Relaxed structures from a DFT study of a neutral Sc atom on Al's site in clean AlN(000-1)-2×2 with Al adatoms

They can include metastable forms and reference structures, such as a clean host or a free molecule. Learned potentials proposed many of the starting structures, and made any amorphous part.

A slab (Al62H18N63Sc), relaxed in r2SCAN+rVV10 with the first 45 atoms held:
144
Lattice="10.7519 0 0 -5.3759 9.3114 0 0 0 27.5" pbc="T T F"
H 3.158 0.852 6
H 8.435 2.309 6
H -0.841 3.047 6
H -2.218 3.955 6
H 3.059 5.413 6
H 4.535 6.151 6
H 3.158 7.059 6
H -2.317 8.517 6
H -0.841 9.255 6
N 3.584 0 6.337
N -1.792 3.104 6.337
N 3.584 6.208 6.337
H 8.96 0 6.707
H 0.896 1.552 6.707
H 6.272 1.552 6.707
H 3.584 3.104 6.707
H 0.896 4.656 6.707
H 6.272 4.656 6.707
H -1.792 6.208 6.707
H -4.48 7.76 6.707
H 0.896 7.76 6.707
Al 3.584 0 8.287
Al 8.96 0 8.287
Al 0.896 1.552 8.287
Al 6.272 1.552 8.287
Al -1.792 3.104 8.287
Al 3.584 3.104 8.287
Al 0.896 4.656 8.287
Al 6.272 4.656 8.287
Al -1.792 6.208 8.287
Al 3.584 6.208 8.287
Al -4.48 7.76 8.287
Al 0.896 7.76 8.287
N 1.792 0 8.875
N 7.168 0 8.875
N -0.896 1.552 8.875
N 4.48 1.552 8.875
N 1.792 3.104 8.875
N 7.168 3.104 8.875
N -0.896 4.656 8.875
N 4.48 4.656 8.875
N -3.584 6.208 8.875
N 1.792 6.208 8.875
N -0.896 7.76 8.875
N 4.48 7.76 8.875
Al 7.168 0.001 10.751
Al 4.479 1.551 10.766
Al 9.853 1.553 10.76
Al 1.793 3.105 10.751
Al 7.171 3.102 10.76
Al -0.896 4.654 10.766
Al 4.477 4.657 10.76
Al -3.583 6.209 10.751
Al 1.795 6.206 10.76
Al -0.899 7.761 10.76
Al 4.479 7.758 10.766
Al -3.582 9.31 10.76
N 8.96 0.002 11.378
N 0.895 1.551 11.367
N 6.274 1.553 11.378
N 3.584 3.106 11.378
N 8.959 3.102 11.382
N 0.898 4.657 11.379
N 6.271 4.655 11.367
N -1.792 6.21 11.378
N 3.582 6.205 11.382
N -4.478 7.76 11.378
N 0.895 7.758 11.367
N -1.793 9.309 11.382
Al 0.896 1.551 13.241
Al 6.272 4.656 13.241
Al 0.896 7.76 13.241
Al 3.582 -0.001 13.265
Al 8.958 0 13.261
Al 6.273 1.553 13.261
Al -1.792 3.102 13.265
Al 3.582 3.106 13.262
Al 0.899 4.656 13.262
Al -1.792 6.209 13.261
Al 3.582 6.205 13.265
Al -4.479 7.758 13.261
N 1.785 0.01 13.878
N -0.884 1.55 13.878
N 4.479 1.554 13.855
N 1.785 3.092 13.88
N 7.163 3.115 13.878
N -0.894 4.656 13.855
N 4.494 4.655 13.881
N 1.785 6.22 13.881
N 7.163 6.197 13.877
N -0.884 7.761 13.878
N 4.479 7.758 13.855
N 1.785 9.302 13.877
Al 4.476 1.56 15.726
Al -0.887 4.656 15.726
Al 4.476 7.752 15.726
Al 1.781 0.011 15.762
Al -0.881 1.547 15.762
Al 1.783 3.089 15.766
Al 7.164 3.119 15.763
Al 4.497 4.655 15.767
Al 1.783 6.223 15.767
Al 7.164 6.192 15.762
Al -0.881 7.764 15.762
Al 1.781 9.3 15.762
N 3.579 0 16.314
N 8.955 0 16.315
N 6.274 1.556 16.314
N -1.789 3.1 16.314
N 3.578 3.114 16.323
N 0.907 4.656 16.323
N -1.789 6.211 16.315
N 3.578 6.198 16.323
N -4.478 7.755 16.314
N 0.892 1.545 16.507
N 6.28 4.656 16.507
N 0.892 7.767 16.507
Al 3.635 0.111 18.169
Al 6.15 1.563 18.169
Al 3.62 3.04 18.185
Al -1.722 3.203 18.169
Al 0.823 4.655 18.185
Al -1.722 6.108 18.169
Al 3.62 6.271 18.185
Al 6.15 7.748 18.169
Al 3.635 9.2 18.169
Al 0.893 1.546 18.484
Al 6.278 4.656 18.484
Al 0.893 7.765 18.484
N 4.469 1.571 18.751
N -0.874 4.656 18.751
N 4.469 7.74 18.751
N 7.222 0.111 18.92
N 9.733 1.543 18.92
N 7.237 3.001 18.92
N 1.839 3.186 18.946
N 4.385 4.656 18.946
N 1.839 6.126 18.946
N -3.515 6.31 18.92
N -1.019 7.768 18.92
N -3.53 9.2 18.92
Al 8.064 1.552 19.724
Al -2.688 7.759 19.724
Sc 2.688 4.656 20.081

A slab (Al62H18N63Sc), relaxed in r2SCAN+rVV10 with the first 45 atoms held:
144
Lattice="10.7519 0 0 -5.3759 9.3114 0 0 0 27.5" pbc="T T F"
H 3.158 0.852 6
H 8.435 2.309 6
H -0.841 3.047 6
H -2.218 3.955 6
H 3.059 5.413 6
H 4.535 6.151 6
H 3.158 7.059 6
H -2.317 8.517 6
H -0.841 9.255 6
N 3.584 0 6.337
N -1.792 3.104 6.337
N 3.584 6.208 6.337
H 8.96 0 6.707
H 0.896 1.552 6.707
H 6.272 1.552 6.707
H 3.584 3.104 6.707
H 0.896 4.656 6.707
H 6.272 4.656 6.707
H -1.792 6.208 6.707
H -4.48 7.76 6.707
H 0.896 7.76 6.707
Al 3.584 0 8.287
Al 8.96 0 8.287
Al 0.896 1.552 8.287
Al 6.272 1.552 8.287
Al -1.792 3.104 8.287
Al 3.584 3.104 8.287
Al 0.896 4.656 8.287
Al 6.272 4.656 8.287
Al -1.792 6.208 8.287
Al 3.584 6.208 8.287
Al -4.48 7.76 8.287
Al 0.896 7.76 8.287
N 1.792 0 8.875
N 7.168 0 8.875
N -0.896 1.552 8.875
N 4.48 1.552 8.875
N 1.792 3.104 8.875
N 7.168 3.104 8.875
N -0.896 4.656 8.875
N 4.48 4.656 8.875
N -3.584 6.208 8.875
N 1.792 6.208 8.875
N -0.896 7.76 8.875
N 4.48 7.76 8.875
Al 1.794 -0.001 10.761
Al 7.168 0.002 10.751
Al -0.898 1.553 10.76
Al 4.479 1.55 10.765
Al 1.792 3.105 10.752
Al 7.17 3.102 10.76
Al -0.897 4.654 10.765
Al 4.477 4.658 10.76
Al -3.582 6.209 10.751
Al 1.795 6.207 10.76
Al -0.899 7.76 10.76
Al 4.479 7.758 10.765
N 8.959 0.002 11.377
N 0.895 1.551 11.37
N 6.272 1.553 11.381
N 3.584 3.106 11.377
N 8.958 3.102 11.38
N 0.898 4.657 11.377
N 6.271 4.655 11.366
N -1.791 6.208 11.381
N 3.583 6.207 11.384
N -4.478 7.76 11.377
N 0.895 7.758 11.366
N -1.793 9.309 11.38
Al 0.896 1.552 13.247
Al 6.272 4.656 13.24
Al 0.896 7.759 13.24
Al 8.958 0.003 13.259
Al 6.27 1.552 13.266
Al 3.583 3.106 13.259
Al 8.958 3.101 13.262
Al 0.899 4.656 13.259
Al -1.791 6.206 13.265
Al 3.585 6.209 13.269
Al -4.477 7.759 13.259
Al -1.793 9.309 13.262
N 1.788 0.007 13.877
N -0.888 1.552 13.877
N 4.473 1.552 13.859
N 1.788 3.097 13.876
N 7.161 3.115 13.877
N -0.892 4.65 13.859
N 4.493 4.655 13.877
N 1.785 6.219 13.877
N 7.161 6.196 13.876
N -0.883 7.759 13.877
N 4.484 7.766 13.859
N 1.786 9.3 13.876
Al 4.461 1.552 15.733
Al -0.886 4.639 15.733
Al 4.49 7.776 15.733
Al 1.786 0.009 15.762
Al -0.885 1.552 15.762
Al 1.787 3.094 15.761
Al 7.156 3.118 15.762
Al 4.498 4.659 15.761
Al 1.786 6.224 15.761
Al 7.162 6.191 15.761
Al -0.878 7.756 15.761
Al 1.78 9.298 15.761
N 8.949 0.012 16.333
N 6.263 1.552 16.3
N 3.579 3.119 16.333
N 8.949 3.092 16.333
N 0.912 4.659 16.333
N -1.787 6.2 16.3
N 3.589 6.216 16.3
N -4.464 7.756 16.333
N -1.797 9.296 16.333
N 0.896 1.552 16.476
N 6.272 4.656 16.506
N 0.896 7.76 16.506
Al 6.111 1.552 18.141
Al -1.711 6.068 18.141
Al 3.665 6.347 18.141
Al 3.646 0.049 18.2
Al 3.646 3.055 18.2
Al -1.781 3.182 18.2
Al 0.822 4.685 18.2
Al 6.198 7.73 18.2
Al 3.595 9.233 18.2
Al 6.272 4.656 18.491
Al 0.896 7.759 18.49
Sc 0.896 1.552 18.648
N 4.436 1.552 18.742
N -0.874 4.618 18.742
N 4.502 7.797 18.742
N 7.159 0.102 18.92
N 7.159 3.001 18.92
N 4.396 4.714 18.92
N 1.885 6.164 18.92
N -3.491 6.251 18.92
N -0.98 7.701 18.92
N 9.584 1.552 19.023
N 1.928 3.34 19.023
N -3.448 9.075 19.023
Al 7.923 1.552 19.769
Al 2.759 4.778 19.769
Al -2.617 7.637 19.769

A slab (Al62H18N63Sc), relaxed in r2SCAN+rVV10 with the first 45 atoms held:
144
Lattice="10.7519 0 0 -5.3759 9.3114 0 0 0 27.5" pbc="T T F"
H 3.158 0.852 6
H 8.435 2.309 6
H -0.841 3.047 6
H -2.218 3.955 6
H 3.059 5.413 6
H 4.535 6.151 6
H 3.158 7.059 6
H -2.317 8.517 6
H -0.841 9.255 6
N 3.584 0 6.337
N -1.792 3.104 6.337
N 3.584 6.208 6.337
H 8.96 0 6.707
H 0.896 1.552 6.707
H 6.272 1.552 6.707
H 3.584 3.104 6.707
H 0.896 4.656 6.707
H 6.272 4.656 6.707
H -1.792 6.208 6.707
H -4.48 7.76 6.707
H 0.896 7.76 6.707
Al 3.584 0 8.287
Al 8.96 0 8.287
Al 0.896 1.552 8.287
Al 6.272 1.552 8.287
Al -1.792 3.104 8.287
Al 3.584 3.104 8.287
Al 0.896 4.656 8.287
Al 6.272 4.656 8.287
Al -1.792 6.208 8.287
Al 3.584 6.208 8.287
Al -4.48 7.76 8.287
Al 0.896 7.76 8.287
N 1.792 0 8.875
N 7.168 0 8.875
N -0.896 1.552 8.875
N 4.48 1.552 8.875
N 1.792 3.104 8.875
N 7.168 3.104 8.875
N -0.896 4.656 8.875
N 4.48 4.656 8.875
N -3.584 6.208 8.875
N 1.792 6.208 8.875
N -0.896 7.76 8.875
N 4.48 7.76 8.875
Al 7.17 0 10.751
Al 4.478 1.551 10.769
Al 9.853 1.554 10.76
Al 1.794 3.106 10.753
Al 7.173 3.103 10.758
Al -0.898 4.654 10.766
Al 4.476 4.657 10.762
Al -3.583 6.209 10.751
Al 1.794 6.207 10.758
Al -0.899 7.759 10.76
Al 4.479 7.758 10.766
Al -3.583 9.308 10.758
N 8.961 0.002 11.382
N 0.894 1.549 11.363
N 6.278 1.553 11.372
N 3.583 3.107 11.383
N 8.959 3.102 11.387
N 0.897 4.66 11.378
N 6.273 4.655 11.363
N -1.793 6.208 11.382
N 3.581 6.208 11.381
N -4.479 7.76 11.383
N 0.896 7.758 11.368
N -1.796 9.305 11.376
Al 0.893 1.552 13.235
Al 6.274 4.658 13.235
Al 0.898 7.756 13.242
Al 8.963 0.001 13.266
Al 6.281 1.55 13.252
Al -1.793 3.104 13.272
Al 3.583 3.106 13.274
Al 0.894 4.66 13.26
Al -1.794 6.206 13.266
Al 3.581 6.211 13.263
Al -4.48 7.76 13.269
Al -1.795 9.303 13.255
N 4.488 1.538 13.823
N 1.784 0.015 13.883
N -0.881 1.553 13.886
N 1.772 3.094 13.865
N 7.158 3.118 13.883
N -0.895 4.656 13.865
N 4.498 4.668 13.866
N 1.786 6.217 13.893
N 7.159 6.195 13.885
N -0.882 7.756 13.876
N 4.479 7.759 13.864
N 1.788 9.298 13.875
Al 4.49 1.534 15.683
Al 1.776 3.092 15.747
Al -0.895 4.655 15.738
Al 4.498 4.664 15.747
Al 4.48 7.758 15.738
Al 1.783 0.022 15.772
Al -0.876 1.557 15.774
Al 7.153 3.123 15.772
Al 1.785 6.219 15.785
Al 7.153 6.193 15.773
Al -0.877 7.752 15.758
Al 1.789 9.292 15.758
N 3.591 3.091 16.196
N 8.959 0.009 16.314
N 6.279 1.546 16.306
N 8.951 3.099 16.32
N 0.903 4.651 16.345
N -1.8 6.213 16.314
N 3.584 6.199 16.344
N -4.472 7.765 16.32
N -1.791 9.303 16.306
N 0.903 1.564 16.548
N 6.258 4.655 16.548
N 0.893 7.764 16.523
Al 3.656 0.036 18.158
Al 6.205 1.507 18.158
Sc 3.652 2.986 18.23
Al -1.754 3.203 18.177
Al 0.757 4.67 18.212
Al -1.756 6.114 18.17
Al 3.64 6.335 18.213
Al 6.167 7.776 18.177
Al 3.647 9.233 18.17
Al 0.889 7.772 18.518
Al 0.871 1.57 18.565
Al 6.269 4.687 18.564
N -0.933 4.662 18.749
N 4.493 7.795 18.749
N 4.568 1.4 18.813
N 7.262 0.095 18.935
N 9.721 1.564 18.941
N 7.214 2.992 18.938
N 1.833 6.136 18.94
N -3.527 6.33 18.941
N -1.025 7.725 18.935
N -3.51 9.215 18.938
N 1.742 3.26 19.088
N 4.37 4.776 19.088
Al 8.062 1.552 19.762
Al 2.644 4.731 19.821
Al -2.687 7.761 19.762

A slab (Al62H18N63Sc), relaxed in r2SCAN+rVV10 with the first 45 atoms held:
144
Lattice="10.7519 0 0 -5.3759 9.3114 0 0 0 27.5" pbc="T T F"
H 3.158 0.852 6
H 8.435 2.309 6
H -0.841 3.047 6
H -2.218 3.955 6
H 3.059 5.413 6
H 4.535 6.151 6
H 3.158 7.059 6
H -2.317 8.517 6
H -0.841 9.255 6
N 3.584 0 6.337
N -1.792 3.104 6.337
N 3.584 6.208 6.337
H 8.96 0 6.707
H 0.896 1.552 6.707
H 6.272 1.552 6.707
H 3.584 3.104 6.707
H 0.896 4.656 6.707
H 6.272 4.656 6.707
H -1.792 6.208 6.707
H -4.48 7.76 6.707
H 0.896 7.76 6.707
Al 3.584 0 8.287
Al 8.96 0 8.287
Al 0.896 1.552 8.287
Al 6.272 1.552 8.287
Al -1.792 3.104 8.287
Al 3.584 3.104 8.287
Al 0.896 4.656 8.287
Al 6.272 4.656 8.287
Al -1.792 6.208 8.287
Al 3.584 6.208 8.287
Al -4.48 7.76 8.287
Al 0.896 7.76 8.287
N 1.792 0 8.875
N 7.168 0 8.875
N -0.896 1.552 8.875
N 4.48 1.552 8.875
N 1.792 3.104 8.875
N 7.168 3.104 8.875
N -0.896 4.656 8.875
N 4.48 4.656 8.875
N -3.584 6.208 8.875
N 1.792 6.208 8.875
N -0.896 7.76 8.875
N 4.48 7.76 8.875
Al 7.169 0.001 10.753
Al 4.482 1.548 10.764
Al 9.85 1.551 10.758
Al 1.793 3.106 10.758
Al 7.172 3.102 10.761
Al -0.9 4.655 10.764
Al 4.481 4.659 10.757
Al -3.583 6.209 10.753
Al 1.795 6.21 10.757
Al -0.9 7.762 10.761
Al 4.479 7.757 10.768
Al -3.582 9.306 10.758
N 8.959 0.001 11.384
N 0.89 1.542 11.354
N 6.276 1.553 11.381
N 3.595 3.106 11.364
N 8.96 3.1 11.387
N 0.892 4.667 11.364
N 6.274 4.654 11.369
N -1.793 6.212 11.381
N 3.582 6.204 11.386
N -4.479 7.759 11.384
N 0.893 7.761 11.369
N -1.795 9.309 11.387
Al 0.89 1.542 13.223
Al 3.598 3.107 13.243
Al 0.892 4.67 13.243
Al 6.276 4.654 13.244
Al 0.892 7.763 13.244
Al 6.277 1.551 13.265
Al 8.961 3.1 13.273
Al -1.795 6.212 13.265
Al 3.582 6.204 13.271
Al 6.271 7.756 13.269
Al -1.796 9.31 13.273
Al 3.582 9.309 13.269
N 1.789 3.099 13.777
N 1.781 0.011 13.896
N -0.881 1.548 13.896
N 4.483 1.55 13.859
N 7.163 3.113 13.891
N -0.899 4.657 13.859
N 4.499 4.656 13.886
N 1.783 6.225 13.886
N 7.161 6.195 13.883
N -0.885 7.76 13.891
N 4.478 7.757 13.866
N 1.784 9.299 13.883
Al 4.515 1.535 15.731
Al -0.928 4.678 15.731
Al 4.473 7.747 15.741
Al 9.839 1.513 15.789
Sc 1.768 3.062 15.83
Al 7.164 3.113 15.782
Al 4.534 4.664 15.777
Al 7.157 6.183 15.772
Al 1.771 6.259 15.777
Al -0.886 7.76 15.782
Al -3.61 9.277 15.789
Al 1.777 9.29 15.772
N 3.572 0 16.332
N 6.298 1.54 16.33
N -1.786 3.093 16.332
N -1.815 6.224 16.33
N 3.573 6.189 16.327
N 6.266 7.721 16.331
N 3.554 9.287 16.331
N 3.727 3.102 16.365
N 0.823 4.779 16.365
N 6.297 4.657 16.538
N 0.884 7.782 16.537
N 0.804 1.392 16.616
Al 3.632 0.087 18.196
Al 6.161 1.535 18.185
Al 3.684 2.994 18.208
Al -1.741 3.189 18.196
Al 0.751 4.688 18.208
Al -1.751 6.103 18.185
Al 3.636 6.298 18.186
Al 6.159 7.75 18.19
Al 3.632 9.209 18.19
Al 6.278 4.651 18.528
Al 0.889 7.762 18.529
Al 0.87 1.508 18.553
N 4.489 1.525 18.789
N -0.924 4.65 18.789
N 4.477 7.754 18.755
N 7.22 2.986 18.942
N 1.85 3.204 18.882
N -1.024 7.745 18.942
N 7.225 0.097 18.952
N 9.715 1.543 18.972
N 4.359 4.652 18.956
N 1.85 6.101 18.957
N -3.529 6.305 18.951
N -3.522 9.185 18.972
Al 2.681 4.643 19.741
Al 8.046 1.543 19.77
Al -2.687 7.74 19.77

A slab (Al62H18N63Sc), relaxed in r2SCAN+rVV10 with the first 45 atoms held:
144
Lattice="10.7519 0 0 -5.3759 9.3114 0 0 0 27.5" pbc="T T F"
H 3.158 0.852 6
H 8.435 2.309 6
H -0.841 3.047 6
H -2.218 3.955 6
H 3.059 5.413 6
H 4.535 6.151 6
H 3.158 7.059 6
H -2.317 8.517 6
H -0.841 9.255 6
N 3.584 0 6.337
N -1.792 3.104 6.337
N 3.584 6.208 6.337
H 8.96 0 6.707
H 0.896 1.552 6.707
H 6.272 1.552 6.707
H 3.584 3.104 6.707
H 0.896 4.656 6.707
H 6.272 4.656 6.707
H -1.792 6.208 6.707
H -4.48 7.76 6.707
H 0.896 7.76 6.707
Al 3.584 0 8.287
Al 8.96 0 8.287
Al 0.896 1.552 8.287
Al 6.272 1.552 8.287
Al -1.792 3.104 8.287
Al 3.584 3.104 8.287
Al 0.896 4.656 8.287
Al 6.272 4.656 8.287
Al -1.792 6.208 8.287
Al 3.584 6.208 8.287
Al -4.48 7.76 8.287
Al 0.896 7.76 8.287
N 1.792 0 8.875
N 7.168 0 8.875
N -0.896 1.552 8.875
N 4.48 1.552 8.875
N 1.792 3.104 8.875
N 7.168 3.104 8.875
N -0.896 4.656 8.875
N 4.48 4.656 8.875
N -3.584 6.208 8.875
N 1.792 6.208 8.875
N -0.896 7.76 8.875
N 4.48 7.76 8.875
Al 7.171 0.001 10.75
Al -0.897 1.553 10.76
Al 4.479 1.55 10.775
Al 1.791 3.107 10.75
Al 7.172 3.103 10.759
Al -0.897 4.654 10.766
Al 4.477 4.659 10.759
Al -3.584 6.208 10.751
Al 1.794 6.207 10.76
Al -0.899 7.759 10.759
Al 4.479 7.758 10.766
Al -3.583 9.308 10.759
N 8.962 0.003 11.379
N 0.896 1.551 11.369
N 6.283 1.553 11.373
N -1.791 3.101 11.383
N 3.579 3.114 11.372
N 0.897 4.659 11.379
N 6.271 4.654 11.369
N -1.794 6.208 11.379
N 3.581 6.207 11.383
N -4.479 7.758 11.379
N 0.895 7.759 11.369
N -1.798 9.301 11.376
Al 0.895 1.552 13.244
Al 6.272 4.656 13.244
Al 0.897 7.759 13.244
Al 8.963 0.002 13.262
Al 6.282 1.552 13.257
Al -1.789 3.102 13.265
Al 3.579 3.112 13.257
Al 0.896 4.66 13.262
Al -1.796 6.206 13.262
Al 3.58 6.209 13.265
Al 6.272 7.756 13.262
Al -1.797 9.303 13.26
N 4.48 1.552 13.788
N 1.777 0.008 13.884
N -0.882 1.552 13.891
N 1.778 3.096 13.883
N 7.168 3.12 13.884
N -0.896 4.656 13.856
N 4.494 4.664 13.884
N 1.785 6.219 13.891
N 7.161 6.196 13.89
N -0.882 7.751 13.884
N 4.48 7.76 13.856
N 1.792 9.295 13.883
Al -0.896 4.656 15.727
Al 4.48 7.76 15.727
Al -0.873 1.552 15.782
Al 1.745 3.122 15.77
Al 7.207 3.136 15.771
Al 4.488 4.706 15.771
Al 1.78 6.228 15.782
Al 7.156 6.188 15.781
Al -0.888 7.709 15.771
Al -3.631 9.293 15.771
Al 1.832 9.28 15.77
Sc 4.48 1.552 15.853
N -1.76 3.11 16.336
N 0.875 4.681 16.336
N -1.803 6.177 16.336
N 3.573 6.238 16.335
N 6.251 7.734 16.336
N 3.616 9.306 16.336
N 6.467 1.552 16.36
N 3.486 3.273 16.36
N -1.89 9.143 16.36
N 0.906 1.552 16.538
N 6.267 4.647 16.538
N 0.891 7.768 16.538
Al 3.607 0.04 18.178
Al 6.226 1.552 18.178
Al 3.607 3.064 18.178
Al -1.727 3.202 18.193
Al 0.778 4.663 18.193
Al -1.739 6.102 18.193
Al 3.637 6.313 18.193
Al 6.154 7.752 18.193
Al 3.649 9.213 18.193
Al 0.901 1.552 18.536
N 4.48 1.552 18.507
Al 6.27 4.652 18.536
Al 0.894 7.764 18.536
N -0.896 4.656 18.787
N 4.48 7.76 18.787
N 9.741 1.552 18.949
N 1.849 6.108 18.949
N -3.526 6.307 18.949
N 7.238 0.106 18.976
N 7.238 2.998 18.976
N 1.849 3.218 18.976
N 4.353 4.663 18.976
N -1.023 7.752 18.976
N -3.527 9.197 18.976
Al 8.087 1.552 19.783
Al 2.677 4.676 19.782
Al -2.699 7.74 19.783

A slab (Al62H18N63Sc), relaxed in r2SCAN+rVV10 with the first 45 atoms held:
144
Lattice="10.7519 0 0 -5.3759 9.3114 0 0 0 27.5" pbc="T T F"
H 3.158 0.852 6
H 8.435 2.309 6
H -0.841 3.047 6
H -2.218 3.955 6
H 3.059 5.413 6
H 4.535 6.151 6
H 3.158 7.059 6
H -2.317 8.517 6
H -0.841 9.255 6
N 3.584 0 6.337
N -1.792 3.104 6.337
N 3.584 6.208 6.337
H 8.96 0 6.707
H 0.896 1.552 6.707
H 6.272 1.552 6.707
H 3.584 3.104 6.707
H 0.896 4.656 6.707
H 6.272 4.656 6.707
H -1.792 6.208 6.707
H -4.48 7.76 6.707
H 0.896 7.76 6.707
Al 3.584 0 8.287
Al 8.96 0 8.287
Al 0.896 1.552 8.287
Al 6.272 1.552 8.287
Al -1.792 3.104 8.287
Al 3.584 3.104 8.287
Al 0.896 4.656 8.287
Al 6.272 4.656 8.287
Al -1.792 6.208 8.287
Al 3.584 6.208 8.287
Al -4.48 7.76 8.287
Al 0.896 7.76 8.287
N 1.792 0 8.875
N 7.168 0 8.875
N -0.896 1.552 8.875
N 4.48 1.552 8.875
N 1.792 3.104 8.875
N 7.168 3.104 8.875
N -0.896 4.656 8.875
N 4.48 4.656 8.875
N -3.584 6.208 8.875
N 1.792 6.208 8.875
N -0.896 7.76 8.875
N 4.48 7.76 8.875
Al 9.839 1.553 10.748
Al 1.8 3.117 10.739
Al -3.575 9.297 10.748
Al 7.165 0.001 10.754
Al 4.478 1.55 10.773
Al 7.167 3.102 10.763
Al -0.896 4.653 10.773
Al 4.479 4.66 10.763
Al -3.581 6.206 10.754
Al 1.796 6.209 10.763
Al -0.897 7.758 10.763
Al 4.479 7.759 10.773
N 0.895 1.55 11.264
N 8.955 0.001 11.39
N 6.273 1.553 11.389
N 3.586 3.109 11.39
N 8.954 3.102 11.393
N 0.899 4.66 11.39
N 6.271 4.654 11.372
N -1.792 6.209 11.389
N 3.583 6.206 11.393
N -4.477 7.756 11.39
N 0.895 7.758 11.372
N -1.791 9.306 11.393
Sc 0.896 1.552 13.291
Al 6.267 1.552 13.278
Al 3.613 3.135 13.28
Al 8.919 3.113 13.283
Al 0.908 4.696 13.28
Al 6.272 4.655 13.25
Al -1.789 6.203 13.278
Al 3.586 6.212 13.282
Al 6.284 7.719 13.28
Al 0.896 7.759 13.25
Al -1.763 9.28 13.283
Al 3.543 9.302 13.28
N 4.472 1.552 13.871
N 9.716 1.551 13.946
N 7.133 3.121 13.9
N 1.862 3.225 13.946
N -0.892 4.649 13.871
N 4.513 4.677 13.9
N 1.794 6.247 13.9
N 7.17 6.169 13.899
N -0.863 7.738 13.9
N 4.484 7.767 13.871
N -3.515 9.19 13.946
N 1.757 9.294 13.899
Al 4.481 1.552 15.747
Al -0.896 4.656 15.747
Al 4.48 7.759 15.747
Al 9.835 1.552 15.812
Al 1.802 3.122 15.811
Al 7.153 3.121 15.79
Al 4.503 4.66 15.79
Al 1.784 6.229 15.789
Al 7.16 6.186 15.789
Al -0.873 7.755 15.789
Al -3.574 9.293 15.812
Al 1.777 9.294 15.789
N 6.278 1.552 16.339
N -1.795 6.212 16.34
N 3.581 6.203 16.339
N 3.598 3.11 16.351
N 8.947 3.113 16.351
N 0.894 4.671 16.351
N 6.27 7.744 16.351
N -1.778 9.305 16.351
N 3.571 9.302 16.351
N 0.896 1.552 16.508
N 6.272 4.656 16.553
N 0.896 7.76 16.553
Al 3.649 0.097 18.203
Al 6.163 1.552 18.197
Al 3.649 3.006 18.203
Al -1.74 3.209 18.203
Al 0.779 4.664 18.203
Al -1.738 6.113 18.197
Al 3.638 6.302 18.197
Al 6.155 7.751 18.203
Al 3.635 9.206 18.203
Al 0.896 1.552 18.523
Al 6.272 4.656 18.54
Al 0.896 7.759 18.54
N 4.486 1.552 18.783
N -0.899 4.661 18.783
N 4.477 7.754 18.783
N 9.733 1.552 18.943
N 1.853 3.21 18.943
N -3.523 9.205 18.943
N 7.23 0.107 18.96
N 7.23 2.997 18.959
N 4.356 4.655 18.959
N 1.854 6.1 18.959
N -3.522 6.315 18.96
N -1.02 7.76 18.959
Al 8.067 1.552 19.767
Al 2.687 4.653 19.767
Al -2.689 7.762 19.768
